Simulation summary

gas-phase dissociative electron attachment e⁻ + VCl3(OSiMe3) → VCl2(OSiMe3) + Cl⁻; PBE0-D3(BJ)//ωB97X-D3(BJ) (remark: not checked against measurements); reaction threshold energy from thermochemistry at 0 K -0.37 eV
NbCl<sub>4</sub>⁺ channel of electron-impact ionization of gaseous Nb(CHMe2)Cl<sub>4</sub>, with loss of a neutral isopropyl radical and 2 e⁻ outgoing; r2SCAN-D4//ωB97X-D3(BJ) (remark: not checked against measurements); reaction threshold energy from thermochemistry at 0 K 8.95 eV
gas-phase dissociative ionization e⁻ + CoFCl(tmeda) → CoF(tmeda)⁺ + Cl + 2 e⁻, tmeda: tetramethylethylenediamine; B2GP-PLYP-D3(BJ)//ωB97X-D3(BJ) (remark: not checked against measurements); reaction threshold energy from thermochemistry at 0 K 9.73 eV